* Ir2AuZn3 (Cmmm), neutral Au-on-Ir antisite, 24-atom cell: r²SCAN D(E) averaged from about 0.4 eV below to about 0.4 eV above EF 0.252 states/eV per atom
* Sn2SSe3 (P2/m): rev-vdW-DF2 formation energy -0.4 eV per atom
* Rb2HgO2 (I4/mmm), (110) surface, 5.8 Å film: HSE06 γ_surf 0.1 J m-2
* orthorhombic Ag₂ZnSiS₄ (No. 31): PET-OMat-S (machine-learned potential) lowest zone-centre optic mode frequency (negative when imaginary) 35.35 cm⁻¹